Computed values

Formula & Case & Method & Remark & Result \\
\hline
O vacancy in the near-interface region of amorphous HfO₂ on a single WS₂ layer & within amorphous HfO₂ at 5.2 Å from interface 1, bonded neighbors of site: 4 Hf, E_F − E_V(monolayer WS₂) = 0, vs. molecular O₂ & r2SCAN+rVV10 & one site in one model; includes a wider rearrangement of the stack; not converged with the cell's size; a lower structure may be missing; not checked against measurements & formation energy for a defect charge of +2 1.08 eV \\
interstitial O₂ in a-InGaZnO with In:Ga:Zn = 5:1:3 & averaged over sites bordering voids, Fermi level at the bottom of the conduction band, O₂ gas as reference & HISS & a learned potential made the glass; not checked against measurements, and a related check on crystals missed; without dispersion & energy of formation for charge state 0 1.05 eV; energy of formation for charge state -1 0.06 eV; energy of formation for charge state -2 -0.39 eV \\
interstitial fluorine in amorphous indium gallium zinc oxide (In:Ga:Zn = 2:1:3) & fluoride site at q = -1, bond lengths F–Ga 1.86 Å and F–In 2.23 Å, E_F at the CBM, referenced to ½F₂ & r2SCAN & a learned potential made the glass; not checked against measurements; one site in one model & energy of formation for charge state -1 -3.19 eV \\
interstitial oxygen in amorphous indium gallium zinc oxide (In:Ga:Zn = 1:1:2) & at a site where it rests at charge 0 as a peroxide ion, with O bonded to Ga at 1.97 Å, Ga at 2.05 Å, and O bonded to Ga at 1.92 Å, Zn at 1.95 Å, Fermi level at the conduction band minimum, against ½O2 & HISS & a learned potential made the glass; not checked against measurements, and a related check on crystals missed; one site in one model & energy of formation for charge state 0 0.65 eV \\
cyclo[CH(SiCl₂)CHCHCHCH]* on Ru/Si-terminated CsCl-type RuSi(110) & - & r2SCAN+rVV10//rev-vdW-DF2 & the same calculation in rev-vdW-DF2 missed its lab check & E_f (vs. HCl(g), SiH₄(g), CH₄(g), H₂(g)) 2.58 eV \\
one added water molecule (whole or as two hydroxyls) in amorphous In-Ga-Zn oxide (In:Ga:Zn = 1:2:1) & at a site beside a void where it rests at charge 0 as two hydroxyls, with O bonded to Ga at 1.88 Å, Ga at 1.90 Å, and O bonded to Ga at 1.98 Å, Ga at 2.00 Å, Fermi level at the conduction band minimum, against water vapour & HISS & a learned potential made the glass; not checked against measurements, and a related check on crystals missed; without dispersion; one site in one model & energy of formation for charge state 0 -1.21 eV \\
Al(CH₃)/Ni(111) & - & RPBE//rev-vdW-DF2 & the same calculation in rev-vdW-DF2 missed its lab check & ΔE_f (vs. Al(s), CH₄(g), H₂(g)) -0.53 eV \\
CCHCHC/Ru(10-15) & - & RPBE//rev-vdW-DF2 & the same calculation in rev-vdW-DF2 missed its lab check & ΔE_form (ref. CH₄(g) and H₂(g)) 4.66 eV \\
Al(Me-amd)(CH3) adsorbed on Rh(111) & Me-amd: N,N'-dimethylacetamidinate & r2SCAN+rVV10//rev-vdW-DF2 & the same calculation in rev-vdW-DF2 missed its lab check; the slab's lower magnetic state isn't used & formation energy ΔE_f with respect to solid aluminum and gaseous CH₄, NH₃ and H₂ 1.54 eV \\
SiH₂F adsorbed on the Si/Ti-terminated Ti₅Si₃(0001) surface & - & r2SCAN+rVV10//rev-vdW-DF2 & the same calculation in rev-vdW-DF2 missed its lab check; run without spin, with rev-vdW-DF2's change with spin added; the program warned about an electronic state & E_f [HF(g)/SiH₄(g)/H₂(g) reference] -3.40 eV \\
interstitial C defect in the near-interface region of a SiO₂/4H-SiC(1-100) stack & 5.7 Å into the amorphous SiO2 from interface 1, bonded to 1 O + 1 Si at charge +2, bonded to 1 O + 2 Si at charge -2, Fermi level at the VBM of 4H-SiC, against graphite & r2SCAN & one site in one model; a lower electronic state wasn't relaxed; includes a wider rearrangement of the stack; the defect moves or rebonds away from this site; not checked against measurements & formation energy for a defect charge of -2 10.69 eV \\
Ir(cod) adsorbed on Al/Ir-terminated IrAl(110) & cod: 1,5-cyclooctadiene & r2SCAN+rVV10//rev-vdW-DF2 & the same calculation in rev-vdW-DF2 missed its lab check & ΔE_f (vs. Ir(s), CH₄(g), H₂(g)) 7.53 eV \\
chlorine interstitial defect in a-In-Zn-O, In/Zn = 5/1 & at a site where it relaxes in charge state -1 to a chloride ion with Cl–In bond lengths of 2.56, 2.76 and 2.94 Å, Fermi level at the CBM, relative to ½Cl₂ & HISS & a learned potential made the glass; not checked against measurements; one site in one model & energy of formation for charge state -1 -1.10 eV \\
MoN(PF3)3 adsorbed on Mo/N-terminated β-Mo2N(001) & - & RPBE//rev-vdW-DF2 & the same calculation in rev-vdW-DF2 missed its lab check; the program warned about an electronic state & formation energy referenced to solid Mo and gas-phase HF, PH₃, NH₃ and H₂ -3.74 eV \\
PF₂/Ir(111) & - & optB88-vdW//rev-vdW-DF2 & the same calculation in rev-vdW-DF2 missed its lab check & E_f [HF(g)/PH₃(g)/H₂(g) reference] -3.03 eV \\
adsorbed cyclo-C(CC)CCH(O)CHCHCH on the (111) surface of molybdenum & - & RPBE//rev-vdW-DF2 & the same calculation in rev-vdW-DF2 missed its lab check & E_f [CH₄(g)/H₂O(g)/H₂(g) reference] 9.72 eV \\
CH3NH adsorbed on Al-terminated Al3Ti(110) & - & rev-vdW-DF2 & this method missed its lab check & E_f [CH₄(g)/NH₃(g)/H₂(g) reference] -0.16 eV \\
H interstitial near the Si(001) interface with Si₄O₅N₂ & 1.9 Å into the amorphous Si4O5N2 from interface 2, bonded to 1 N at charge +1, bonded to 1 Si at charge -1, Fermi level at the VBM of Si, against H2 molecules & HSE06 & one site in one model; not checked against measurements & formation energy for a defect charge of +1 -0.26 eV; formation energy for a defect charge of 0 1.20 eV \\
CH₃CH(CH₃)NC(CH₂)NC(CH₃)CH₃ adsorbed on the Ni/Si-terminated NiSi(111) surface & - & r2SCAN+rVV10//rev-vdW-DF2 & the same calculation in rev-vdW-DF2 missed its lab check & E_f [CH₄(g)/NH₃(g)/H₂(g) reference] 6.59 eV \\
SiHN(C(CH₃)(NCH₃))(CH₃) adsorbate on Co–Si-terminated CoSi(100) & - & RPBE//rev-vdW-DF2 & the same calculation in rev-vdW-DF2 missed its lab check & E_f (vs. CH₄(g), NH₃(g), SiH₄(g), H₂(g)) 4.62 eV \\
interstitial oxygen in amorphous indium gallium zinc oxide (In:Ga:Zn = 4:2:3) & at a site where it rests at charge 0 as a peroxide ion, with O bonded to In at 2.12 Å, In at 2.20 Å, In at 2.55 Å, and O bonded to Zn at 1.94 Å, In at 2.18 Å, Ga at 2.23 Å, Fermi level at the conduction band minimum, against ½O2 & r2SCAN & a learned potential made the glass; not checked against measurements, and a related check on crystals missed; a single hole may be bound too weakly; one site in one model; includes a lasting rearrangement of the glass & energy of formation for charge state -1 0.31 eV \\
CH3C(CH)NC(CH3)N adsorbed on Al/Ni-terminated NiAl(110) & - & optB88-vdW//rev-vdW-DF2 & the same calculation in rev-vdW-DF2 missed its lab check & E_f [CH₄(g)/NH₃(g)/H₂(g) reference] 4.94 eV \\
Si(CH₃)₃/Co(0001) & - & RPBE//rev-vdW-DF2 & the same calculation in rev-vdW-DF2 missed its lab check & E_f [CH₄(g)/SiH₄(g)/H₂(g) reference] 1.15 eV \\
adsorbed Ta(NH₃)I₅ on ε-TaN(10-11) (N termination) & - & RPBE//rev-vdW-DF2 & the same calculation in rev-vdW-DF2 missed its lab check; some starts fell apart, so it may be short-lived & formation energy ΔE_f with respect to solid tantalum and gaseous HI, NH₃ and H₂ -5.40 eV \\